Computed values

| compound | system | method | remark | result |
|---|---|---|---|---|
| SiCl2CH3* dissociation to CH3* and SiCl2* on the mixed Ni/Si termination of NiSi(010) (b < a < c setting) | - | rev-vdW-DF2 | not checked against measurements | reaction energy (each species adsorbed separately) -0.51 eV |
| CH3NC(CH3)NCH* dissociation into CH3CNCH* and CH3N* on the Co/Si-terminated CoSi2(110) surface | - | RPBE//rev-vdW-DF2 | not checked against measurements | reaction energy (each species adsorbed separately) -0.31 eV |
| reaction AlH(iPr-amd)* → AlH* + iPr-amd* on Al/Cu-terminated η2-CuAl(001) (axes b < c < a) | iPr-amd: N,N'-diisopropylacetamidinate | r2SCAN+rVV10//rev-vdW-DF2 | this method puts whole depositions too far uphill | reaction energy (each species adsorbed separately) 0.17 eV |
| reaction Al(N(CH3)2)2(CH3)* → Al(N(CH3)2)2* + CH3* on Al-terminated D023-ZrAl3(110) | - | RPBE//rev-vdW-DF2 | this method puts whole depositions too far uphill | reaction energy (each species adsorbed separately) 0.04 eV |
| InP (110) surface, otherwise clean | reaction Ga(CH3)2* → GaCH3* + CH3* (decomposition of an adsorbed fragment; the group's CH3 moves to a surface In atom that is bonded to its site, and its Ga atom bonds to a surface P atom that is two bonds from its site) at two bonded surface atoms (In-CH3 and P-Ga(CH3)2), surface cell area 1.47 nm² | ωB97M-V//r2SCAN+rVV10 | not checked against measurements | reaction energy 0.46 eV; reaction energy (to the product, at the best site found) 0.31 eV |
| dissociation of adsorbed HCHO into adsorbed CH2 and O on Rh(111) at an EtCp precoverage of 1.9 nm⁻² | 1.57 nm² surface supercell | RPBE//rev-vdW-DF2 | not checked against measurements | reaction energy (each species adsorbed separately) -0.73 eV |
| the reaction Mo(CH2CHCH2)Cp(CO)2* → MoCp(CO)2* + CH2CHCH2* on Mo(111) | - | RPBE//rev-vdW-DF2 | this method puts whole depositions too far uphill | reaction energy (each species adsorbed separately) -0.54 eV |
| surface reaction CH3CH_ads → CH3C_ads + H_ads on C54-type TiSi2(131) terminated by both Si and Ti atoms (axis convention a < b < c) | - | rev-vdW-DF2 | not checked against measurements | reaction energy (each species adsorbed separately) 0.31 eV |
| fluorinated wurtzite ZnO(10-10), with 11.9 F per nm² | ligand transfer F* + Al(CH3)2(OCH3) → OCH3* + AlF(CH3)2, which hands OCH3 to a top Zn atom (originally bonded to 4 F and 1 O), 1.34 nm² cell | rev-vdW-DF2//r2SCAN+rVV10 | not checked against measurements; other bonds change too; the surface is metastable, as it has a lower form | reaction energy (from the separated reactants to the separated products) -0.67 eV; reaction energy (from the separated reactants to the adsorbed products, before desorption) -2.04 eV; desorption energy of the gaseous product 1.37 eV |
| CH3C(CH2)(CH3)NH2* → CH3C(CH)(CH3)NH2* + H* on W(110) | - | rev-vdW-DF2 | not checked against measurements | reaction energy (each species adsorbed separately) -0.73 eV |
| the reaction Zr(CH3)* + H* → Zr* + CH4* on Si-terminated ZrSi2(021) (axes c < a < b) | - | RPBE//rev-vdW-DF2 | this method puts whole depositions too far uphill | reaction energy (each species adsorbed separately) 0.18 eV |
| bond scission of adsorbed CHCHCCH that gives C2H2* and CHC* on the Al-terminated (100) surface of NiAl | - | rev-vdW-DF2 | not checked against measurements | reaction energy (each species adsorbed separately) 0.16 eV |
| elementary step Ir(1,5-cyclooctadiene)(cyclopentadienyl)* → Ir(cyclo[CCH2CH2CHCHCH2CH2CH])(cyclopentadienyl)* + H* over Ir(211) | cod: 1,5-cyclooctadiene | RPBE//rev-vdW-DF2 | this method puts whole depositions too far uphill; an adsorbate's ring lies on the surface, and has nearly left its metal | reaction energy (each species adsorbed separately) -1.04 eV |
| fluorinated α-Al2O3(0001), with 15.3 F per nm² | ligand transfer F* + TaCl5 → Cl* + TaFCl4, which hands Cl to a top Al atom (originally bonded to 3 O and 3 F), 1.37 nm² cell | ωB97M-V//r2SCAN+rVV10 | not checked against measurements; a surface atom is also pulled from its site | reaction energy (from the separated reactants to the adsorbed products, before desorption) 1.62 eV |
| reaction Si2H6* → 2 SiH3* on Co/Si-terminated CoSi(100) precovered with 3.4 CH2CHCH2 per nm² | 1.17 nm² surface supercell | rev-vdW-DF2 | not checked against measurements; the layer rearranges into a higher form than its reference, and a lower one may exist; an adsorbed state may be short-lived; it may split as it lands | reaction energy (each species adsorbed separately) -0.09 eV |
| SiClCH3* dissociating to CH3* + SiCl* on Mo/Si-terminated tetragonal MoSi2 (110) | - | rev-vdW-DF2 | not checked against measurements | reaction energy (each species adsorbed separately) 0.54 eV |
| splitting of adsorbed SiCl4 into adsorbed SiCl3 and one Cl adatom on the Si-terminated (112) face of tetragonal WSi2 precovered with chlorine at an areal density of 4.8 atoms/nm² | 1.24 nm² surface supercell | r2SCAN+rVV10//rev-vdW-DF2 | not checked against measurements; the surface itself rearranges; the layer rearranges into a higher form than its reference, and a lower one may exist | reaction energy (each species adsorbed separately) -0.18 eV |
| fluorosilicate glass (SiOF) with 7% F (modelled as Si36F8O68) | reaction Si-F + H2S → Si-SH + HF of one molecule with one Si-F bond, at one 1.58 Å bond picked as typical, with the attacked Si bonded to F at 1.58, O at 1.60, O at 1.60 and O at 1.62 Å, and the leaving F to 1 Si | r2SCAN on r2SCAN+rVV10 geometries | the same calculation in r2SCAN+rVV10 missed its lab check on reaction energies; the glass is a bond-switching model | reaction energy (from the free gas and the empty glass, with the by-product removed to the gas, negative if favourable) 1.19 eV |
| hydrogen-terminated Ge(001)-2×1 surface | reaction H(g) + H* → H2(g) (abstraction by a radical) at a surface Sn atom next to Ge, surface cell area 2.56 nm² | HSE06-D3(BJ)//r2SCAN+rVV10 | not checked against measurements | reaction energy (from the separated reactants to the separated products) -1.71 eV; reaction energy (from the separated reactants to the adsorbed products, before desorption) -1.75 eV; desorption energy of the gaseous product 0.04 eV |
| CH3CH2OH* → CH2CH2OH* + H* on Ru(0001) with 3.1 Me-amd per nm² | 1.59 nm² cell, Me-amd: N,N'-dimethylacetamidinate | RPBE//rev-vdW-DF2 | not checked against measurements | reaction energy (each species adsorbed separately) 1.29 eV |
| OH-terminated amorphous SiO2 (4.1 OH/nm²) | reaction O-H* + O-NbF4* → (O)2NbF3* + HF (later ligand exchange; following O-H* + NbF5 → O-NbF4* + HF; the grafted Nb is bonded to one O and one OH of the surface), surface cell area 1.45 nm² | ωB97M-V//r2SCAN+rVV10 with a CCSD(T) cluster correction | not checked against measurements; one patch of a glass that a learned potential made | reaction energy (to the separated products) 1.33 eV; reaction energy (to the adsorbed products, before desorption) 1.05 eV; desorption energy of the gaseous product 0.29 eV |
| Cl atom transfer from adsorbed AlHCl to the Al-terminated Ni2Al3(10-11) surface, leaving AlH* | - | RPBE//rev-vdW-DF2 | this method puts whole depositions too far uphill | reaction energy (each species adsorbed separately) -0.19 eV |
| adsorbed-state dissociation Ru(CH3C(CH)C(CH2)CH3)* → Ru* + CH3C(CH)C(CH2)CH3* on RuAl(110) terminated by both Al and Ru | - | r2SCAN+rVV10//rev-vdW-DF2 | this method puts whole depositions too far uphill; the slab's lower magnetic state isn't used | reaction energy (each species adsorbed separately) 0.22 eV |
| bare zinc-blende ZnS(110) | etch step F2(g) → F (on 1 S) + F (on 1 Zn) (F2 breaking its F-F bond), 1.22 nm² cell | RPBE//r2SCAN+rVV10 | not checked against measurements | reaction energy (from the separated reactants to the product) -2.83 eV |